DFT results

According to r2SCAN with HSE06 band edges, a P_Si center in monoclinic Cu₂MgSiSeS₃ in Cm, No. 8 has a photoluminescence linewidth at room temperature for recombination of a valence-band hole with the defect in charge state 0 of 0.35 eV. At the r2SCAN with HSE06 band edges level, a Nbᵢ center in tetragonal Nb₉O₂₁(PO₄) in I4̄, No. 82 (remark: further charges may be stable; By its imaginary polar vibration the perfect crystal would distort at 0 K, and these numbers are for the undistorted form) shows a photoluminescence linewidth at room temperature for recombination of a valence-band hole with the defect in charge state +4 of 0.66 eV. At the r2SCAN with HSE06 band edges level, F on O's site in HoAsO4 in I41/amd shows a photoluminescence linewidth at room temperature for recombination of a valence-band hole with the defect in charge state -1 of 0.74 eV. According to r2SCAN with HSE06 band edges, Ba on Ge's site in zinc-blende GeSi in F-43m (remark: further charges may be stable) has a photoluminescence linewidth at room temperature for recombination of a valence-band hole with the defect in charge state -1 of 0.31 eV. At the r2SCAN with HSE06 band edges level, a N_O center in cubic Sr₆ZrO₈ in Fm3̄m, No. 225 (24e (0.21, 0, 0)) (remark: further charges may be stable) shows a spectral width of the emission at room temperature (e⁻ capture, initial q = 0) of 0.63 eV. At the r2SCAN with HSE06 band edges level, a Va_Mg center in olivine-type Mg₂GeS₄ (on the 4c site with fractional coordinates (0.23, 0.25, 0.5)) (remark: further charges may be stable) shows a spectral width of the emission at room temperature (e⁻ capture, initial q = -1) of 0.40 eV. At the r2SCAN with HSE06 band edges level, Sb on Sn's site in Ti2SnO6 in P-31m shows a photoluminescence linewidth at room temperature for recombination of a valence-band hole with the defect in charge state -1 of 0.57 eV. At the r2SCAN with HSE06 band edges level, a Va_O center in monoclinic Bi₆MgO₈(SO₄)₂ in C2, No. 5 (Wyckoff site 2b, x = 0, y = 0.28, z = 0.5) (remark: further charges may be stable) shows a photoluminescence linewidth at room temperature for recombination of a valence-band hole with the defect in charge state 0 of 0.58 eV. At the r2SCAN with HSE06 band edges level, interstitial Ca in Ca4Ta2O9 in P21/c (remark: further charges may be stable) shows a photoluminescence linewidth at room temperature for recombination of a valence-band hole with the defect in charge state +1 of 0.68 eV. At the r2SCAN+rVV10 with HSE06 band edges level, a W_Pa center in monoclinic K₃PaSn₂S₆ in C2/m, No. 12 shows a photoluminescence linewidth at room temperature for recombination of a valence-band hole with the defect in charge state -1 of 0.31 eV. At the r2SCAN+rVV10 with HSE06 band edges level, a Sr_Tb center in orthorhombic Sr₂TbAlSe₅ in Cmc2₁, No. 36 (remark: further charges may be stable) shows a spectral width of the emission at room temperature (e⁻ capture, initial q = 0) of 0.35 eV. According to r2SCAN with HSE06 band edges, Nb on W's site in Sr2CaWO6 in P21/c has a spectral width of the emission at room temperature (e⁻ capture, initial q = 0) of 0.70 eV. At the r2SCAN with HSE06 band edges level, a Ge_Mg center in chalcopyrite MgGeAs₂ shows a photoluminescence linewidth at room temperature for recombination of a valence-band hole with the defect in charge state +1 of 0.27 eV. At the r2SCAN with HSE06 band edges level, a S_O center in monoclinic Bi₂(SeO₃)₃ in P2₁/c, No. 14 (4e (0.06, 0.05, 0.43)) (remark: further charges may be stable) shows a spectral width of the emission at room temperature (e⁻ capture, initial q = +4) of 0.65 eV. At the r2SCAN with HSE06 band edges level, O vacancy in UO2Cl2 in Pnma (site 4c at 0.3 0.25 0.94) (remark: further charges may be stable) shows a photoluminescence linewidth at room temperature for recombination of a valence-band hole with the defect in charge state 0 of 0.50 eV. At the r2SCAN with HSE06 band edges level, a Mo_As center in monoclinic MgZn₂(AsO₄)₂ in P2₁/c, No. 14 shows a photoluminescence linewidth at room temperature for recombination of a valence-band hole with the defect in charge state 0 of 0.80 eV. At the r2SCAN with HSE06 band edges level, a Va_O center in hexagonal LiTaO₂ in P6₃/mmc, No. 194 shows a photoluminescence linewidth at room temperature for recombination of a valence-band hole with the defect in charge state -1 of 0.41 eV. At the r2SCAN with HSE06 band edges level, a Va_P center in cubic ordered Ga₀.₇₅Al₀.₂₅P in P4̄3m, No. 215 (remark: further charges may be stable) shows a photoluminescence linewidth at room temperature for recombination of a valence-band hole with the defect in charge state 0 of 0.38 eV. At the r2SCAN with HSE06 band edges level, interstitial O in Mg5ZnO6 in C2/m (remark: further charges may be stable) shows a photoluminescence linewidth at room temperature for recombination of a valence-band hole with the defect in charge state -2 of 0.86 eV. At the r2SCAN with HSE06 band edges level, a Va_Bi center in monoclinic Ba₂LaBiO₆ in C2/m, No. 12 shows a photoluminescence linewidth at room temperature for recombination of a valence-band hole with the defect in charge state -1 of 0.52 eV. At the r2SCAN with HSE06 band edges level, a Li_Sr center in monoclinic SrAl₂GeO₆ in C2/c, No. 15 (remark: further charges may be stable) shows a spectral width of the emission at room temperature (e⁻ capture, initial q = 0) of 0.81 eV. According to r2SCAN with HSE06 band edges, Si vacancy in BaBe2Si2O7 in Pmn21 (remark: further charges may be stable) has a photoluminescence linewidth at room temperature for recombination of a valence-band hole with the defect in charge state -3 of 0.92 eV. At the r2SCAN+rVV10 with HSE06 band edges level, a F_Se center in hexagonal ordered W₀.₅Mo₀.₅SeS in P6̄m2, No. 187 shows a photoluminescence linewidth at room temperature for recombination of a valence-band hole with the defect in charge state 0 of 0.33 eV. At the r2SCAN with HSE06 band edges level, a Pd_Zr center in tetragonal ZrO₂ shows a spectral width of the emission at room temperature (e⁻ capture, initial q = 0) of 0.73 eV.